Formula, Space group, Method, G [GPa], Young's modulus [GPa]
orthorhombic MnRhBi3, Cmmm, r²SCAN+rVV10, 13, 35
NaCuCoSe2, P3m1, r2SCAN meta-GGA, 22, 57
orthorhombic Cr2HfGeSe6, Fdd2, r2SCAN meta-GGA, 32, 78
tetragonal Na2Cd2OTe2, I4/mmm, DFT (PBEsol), 13, 36